DFT results

Ag2InGaO4 in P-6m2 by AM05 (remark: doubtful) → direction-averaged hole mass mh (harmonic mean) 1.439 mₑ
C5SiN8 in I-4 by DFT-PBEsol (remark: doubtful: it includes the strain energy of another functional's geometry) → E_f 0.30 eV/atom